{"compound": "alpha-cristobalite SiO₂ (101) surface bearing 4.9 F per square nanometre", "system": "ligand transfer F* + BF2Cl → Cl* + BF3, which hands Cl to a top Si atom (originally bonded to 3 O and 1 F), A = 1.63 nm² per surface cell", "method": "transition-state theory on rev-vdW-DF2//r2SCAN+rVV10", "remark": "r2SCAN+rVV10 missed its lab check on barriers", "log10 of the pseudo-first-order rate constant in s⁻¹ per free site, from the gas at 1 Torr and 150 °C": -12.1, "log10 of the pseudo-first-order rate constant in s⁻¹ per free site, from the gas at 1 Torr and 250 °C": -9.6, "log10 of the pseudo-first-order rate constant in s⁻¹ per free site, from the gas at 1 Torr and 350 °C": -7.9, "log10 k (k in s⁻¹) at 150 °C, starting from the adsorbed state": -3.5, "log10 k (k in s⁻¹) at 250 °C, starting from the adsorbed state": -0.7, "log10 k (k in s⁻¹) at 350 °C, starting from the adsorbed state": 1.2}